Computed values

GGA-PBEsol gives Na₂O₆BrCl (Cm, monoclinic) a calculated band-gap energy of 3.80 eV. GGA-PBE predicts that Hg3SeTe2 (Imm2) has an enthalpy of formation of -0.17 eV atom⁻¹. LDA predicts that MgZnO2 (Pmc21) (-1.6% uniaxial strain along [100]) has an effective mass of electrons of 0.27 m_e. PBE+D3(BJ) gives Sn2PtS4Se2 (P3m1) (at 2 GPa) a volume of 20.6 Å^3/atom. rev-vdW-DF2 predicts that InGaCl₂Br₂ (C2/m, monoclinic) (+1% biaxial strain in the (100) plane) has a volume of 27.3 Å^3/atom. PET-MAD-S 1.6 (machine-learned potential) gives SnBiF (P-6m2) a volume of 21.8 Å^3/atom. GGA-PBEsol predicts that Ba₂HfMnO₆ (P4/mmm, tetragonal) (remark: not the ground state; doubtful: it includes the strain energy of another functional's geometry) has an enthalpy of formation of -2.97 eV atom⁻¹. GGA-PBE gives Li₄ZrS₃O (Cmc2₁, orthorhombic) an enthalpy of formation of -1.62 eV atom⁻¹.